DFT results

Crystal & System & Functional & Remark & Result \\
\hline
B substituting for Si at the coincidence interface of tetragonal WSi2(110) with Ta-terminated WC-type TaN(0001) & substituting on the most open Si site, one solute atom per 0.71 nm², matched at 4:9 surface cells, rotated by 0.2°, TaN strained by 3.1% and 2.3% & r²SCAN & not checked against measurements; an idealized interface, with no sites tried inside the TaN; the solute relaxes over 1 Å off that site & solute binding energy relative to a substitutional site in bulk WSi$_{2}$, negative if bound -0.52 eV \\
C11b WSi$_{2}$ with Al substituted on Si sites at the (103)[010] symmetric tilt grain boundary & Γ = 1/1.00 atoms/nm² & r²SCAN & not checked against measurements & segregation energy at the most stable site, relative to a substitutional site in bulk WSi$_{2}$ (negative = favorable segregation) -0.35 eV \\